{"formula": "BaAg", "sg": "P63/mmc", "case": "(0001) surface", "xc": "r²SCAN+rVV10", "surface energy per unit area [J/m2]": 0.3}
{"formula": "Ba₃FeNb₂O₉", "sg": "P-3m1", "case": "(10-11) slab", "xc": "r2SCAN", "surface energy per unit area [J/m2]": 1.1}
{"formula": "Ba3O", "sg": "Cmme", "case": "(001) surface", "xc": "r2SCAN", "remark": "on (001), next to Ba", "dissociative adsorption barrier of gas-phase H₂ (r2SCAN) [eV]": 0.087, "dissociative chemisorption energy of H₂ with fragments on neighbouring sites at the r²SCAN level [eV]": -1.76, "TS energy for H₂ bond scission calculated with the r2SCAN meta-GGA [eV]": 0.09}
{"formula": "CuZn2InS4", "sg": "I-4", "xc": "HSE06", "net magnetic moment μ [Bohr magnetons per atom]": 0.0}
{"formula": "Ba6Bi3O2", "sg": "I4/mmm", "xc": "r²SCAN+rVV10", "net magnetic moment μ [Bohr magnetons per atom]": 0.0}
{"formula": "Hg₇In₃₂PtSe₂₄", "sg": "P1", "xc": "r²SCAN+rVV10", "density [g/cm^3]": 6.59, "formation energy ΔEcp relative to the most competing phases [meV per atom]": 103, "cohesive energy [eV per atom]": 2.93, "electronic density of states at the Fermi level N(EF) [per eV per atom]": 0.09}
{"formula": "BaSr3Ti4O12", "sg": "Amm2", "xc": "HSE06", "mean atomic volume [Å³ per atom]": 12}
{"formula": "Ge₃Se₄", "sg": "P2₁2₁2₁", "xc": "r²SCAN+rVV10", "B0 [GPa]": 19}
{"formula": "HgMg₂Se₄Zn", "sg": "I-42m", "case": "(102) slab", "xc": "r²SCAN+rVV10", "surface energy per unit area [J/m2]": 0.5}
{"formula": "CaCu₅", "sg": "P6/mmm", "xc": "r2SCAN", "elongation of the Wulff polyhedron": 1.13, "equilibrium morphology flatness": 1, "percentage area of the main crystallographic form in the equilibrium habit [%]": 35, "weighted surface energy γ̄ (Wulff shape) [J/m2]": 1.33, "E_form (5 nm NP) [eV per atom]": 0.037, "Wadell sphericity of the Wulff polyhedron": 0.96}
{"formula": "Cd₅Dy₆Ru", "sg": "Cmmm", "xc": "r2SCAN", "density [g/cm^3]": 9.27, "formation energy ΔEcp relative to the most competing phases [meV per atom]": 0, "electronic density of states at the Fermi level N(EF) [per eV per atom]": 0.53}
{"formula": "Ti3SnC", "sg": "Pm-3m", "case": "no spin", "xc": "r2SCAN", "density [g/cm^3]": 6.02, "cohesive energy [eV per atom]": 5.63, "electronic density of states at the Fermi level N(EF) [per eV per atom]": 0.876}
{"formula": "β-indium monoselenide", "sg": "P6₃/mmc", "case": "Se-site Ti", "xc": "the study of a defect (r²SCAN+rVV10, against HSE06's band edges)", "formation energy of the defect with the Fermi level at mid-gap, under growth conditions that favour it [eV]": 3.05}
{"formula": "In3Se4", "sg": "R-3m", "xc": "r²SCAN+rVV10", "elongation of the Wulff polyhedron": 1, "equilibrium morphology flatness": 3.03, "percentage area of the main crystallographic form in the equilibrium habit [%]": 61, "weighted surface energy γ̄ (Wulff shape) [J/m2]": 0.276, "E_form (5 nm NP) [eV per atom]": -0.586, "Wadell sphericity of the Wulff polyhedron": 0.73}
{"formula": "K2NiF4-type Ba₂O₄Zr", "xc": "HSE06", "computed min. direct gap [eV]": 4.81, "density [g/cm^3]": 6.07, "formation energy ΔEcp relative to the most competing phases [meV per atom]": -10}
{"formula": "Ba₃Ga₄O₉", "sg": "P-1", "case": "(100) slab", "xc": "r²SCAN+rVV10", "electron affinity χ from a semilocal functional [eV]": 1.45, "semi-local DFT ionization potential (IP) [eV]": 5.05}
{"formula": "Pt₆SbSc", "sg": "P4/mmm", "case": "(111) slab", "xc": "r²SCAN+rVV10", "WF [eV]": 4.9}
{"formula": "vysotskite (palladium sulfide)", "case": "interstitial H atom", "xc": "a hydrogen-like model (on r²SCAN's band mass)", "remark": "a hydrogen-like estimate", "donor transition level below the conduction band minimum [eV]": 0.02, "depth of the deepest CTL from the closest band edge [eV]": 0.02}
{"formula": "ditungsten trinitride", "sg": "Cm", "case": "isolated O solute atom", "xc": "r2SCAN", "enthalpy of solution of O substituting for N [eV]": -2.71, "ΔH_sol(O on N site) at saturation [eV]": 0.40, "relaxation volume of O on the N site [Å^3]": 0.4}
{"formula": "In₂O₅P", "sg": "P-1", "xc": "r²SCAN+rVV10", "B0 [GPa]": 103}
{"formula": "RhSi₂Y₂", "sg": "C2/m", "xc": "r2SCAN", "elongation of the Wulff polyhedron": 1.2, "equilibrium morphology flatness": 1.131, "percentage area of the main crystallographic form in the equilibrium habit [%]": 24, "weighted surface energy γ̄ (Wulff shape) [J/m2]": 1.37, "E_form (5 nm NP) [eV per atom]": -0.817, "Wadell sphericity of the Wulff polyhedron": 0.93}
{"formula": "GaMn₃Pd₁₂", "sg": "P4mm", "xc": "r2SCAN", "mean atomic volume [Å³ per atom]": 15}
{"formula": "S₄Sn₃Sr", "sg": "P2₁/m", "case": "no spin", "xc": "HSE06+D3", "computed min. direct gap [eV]": 1.07, "density [g/cm^3]": 5.09}
{"formula": "MgO₆W₂", "sg": "Pmn2₁", "xc": "r²SCAN+U+rVV10", "net magnetic moment μ [Bohr magnetons per atom]": 0.0}